{"compound": "cubic intermetallic TaCuCo4", "space_group": "#216", "method": "DFT (r2SCAN)", "D(E) averaged from about 0.2 eV below to about 0.2 eV above EF [states/eV per atom]": 1.021, "spin polarization near the Fermi level [%]": -58.22, "maximum spin magnetic moment on a single atom [μB]": 1.663}